{"formula": "reaction in which Br2 in water oxidizes the aluminum–antimony bond of the AlSb model cluster AlCl2(H2O)-SbH2", "case": "3 further explicit waters, etchant at 1 mol/L, one-step oxidation", "xc": "ωB97M-V/SMD//B3LYP-D4", "remark": "this method missed its lab check; includes the metal's uptake of water; the metal may hold too few waters", "Gibbs energy of the reactant complex relative to the separated reactants (25 °C) [kJ/mol]": 0.2, "Gibbs energy of the product complex relative to the separated reactants (25 °C) [kJ/mol]": -347.7}
{"formula": "rupture of the Si-O bond in Si(OH)3-OC2H5, a deposited SiO2 cluster model, by HF (aq)", "case": "3 further explicit waters, etchant at 1 mol/L, associative path", "xc": "LC-ωPBE-D3(BJ)/SMD//B3LYP-D4", "remark": "this method missed its lab check", "Gibbs energy of the reactant complex relative to the separated reactants (25 °C) [kJ/mol]": 15.4, "Gibbs energy of the first transition state relative to the separated reactants (Si-F forms, 25 °C) [kJ/mol]": 70.4, "Gibbs energy of the first intermediate relative to the separated reactants (adduct, 25 °C) [kJ/mol]": 53.3, "Gibbs energy of the second intermediate relative to the separated reactants (adduct, 25 °C) [kJ/mol]": 23.5, "Gibbs energy of the third transition state relative to the separated reactants (Si-O breaks, 25 °C) [kJ/mol]": 29.3, "Gibbs energy of the product complex relative to the separated reactants (25 °C) [kJ/mol]": -1.5}